Simulation summary

- cyclo[C(CHCH2)CHCHCHCH]* → cyclo[C(CHCH)CHCHCHCH]* + H* on Ru(10-11): r2SCAN+rVV10//rev-vdW-DF2 (remark: not checked against measurements) ΔE_rxn (species adsorbed separately) -0.37 eV
- bare Mo(110) slab, reaction Et2S → C2H5S* + C2H5* (Et2S = diethyl sulfide), 1.12 nm² of surface per supercell: RPBE//r2SCAN+rVV10 (remark: not checked against measurements) reaction energy to the adsorbed products, relative to the separated reactants -1.93 eV